- CaMgIn (Pnma): r2SCAN computed energy gap 0.00 eV
- GdPS (Pnma): r2SCAN shifted to the HSE06 gap long-wavelength index of refraction 3.19, high-frequency dielectric constant 10.2, refractive index at a wavelength of 589 nm 3.59, zero-frequency electronic birefringence Δn(0) 0.269, birefringence value (Δn) at λ = 589 nm 0.569, E_onset (direct absorption, α = 1/μm) 1.50 eV
- Rb2VSe3 (C2/m): HSE06 magnitude of the largest V magnetic moment within atomic spheres 0.78 Bohr magnetons
- orthorhombic TiNiSi: HSE06 computed energy gap 0.00 eV